First-principles data

When ordered InP0.75Sb0.25 (R3m, #160) is calculated with DFT (LDA), the formation energy per atom is -0.15 eV atom⁻¹. We ran LAK on ZnRhHf2 (Fm-3m, #225) (remark: doubtful: it includes the strain energy of another functional's geometry) and found that its formation energy per atom is -0.45 eV atom⁻¹. We ran DFT-PBEsol on Mo3NbC2N2 (P-3m1, #164) and found that its formation energy per atom is -0.47 eV atom⁻¹. We ran DFT-r2SCAN on IrTi3Zr2 (R-3m, #166) and found that its formation energy per atom is -0.49 eV atom⁻¹. When Au2TaMg (I4/mmm, #139) is calculated with DFT-HSE06 (remark: doubtful: it includes the strain energy of another functional's geometry), the formation energy per atom is -0.12 eV atom⁻¹. We ran PET-MAD-S 1.6 (machine-learned potential) on Pb3HgSTe3 (R3m) and found that its formation energy per atom is -0.43 eV atom⁻¹. Experimentally, CaF2 (Fm-3m) has a formation enthalpy of -1219.6 kJ/mol. We ran DFT (LDA) on CaF2 (P42/mnm) and found that its formation energy per atom is -4.07 eV atom⁻¹. When ordered In0.6Al0.4As0.4P0.6 (Imm2, #44) is calculated with PET-OMAD-S+D3(BJ) (machine-learned potential), the formation energy per atom is -0.25 eV atom⁻¹.